Simulation summary

## orthorhombic SnGa3Ba2 (Pmm2, No. 25)
HSEsol results
N(E) within ~0.4 eV of E_F: 0.368 states/eV per atom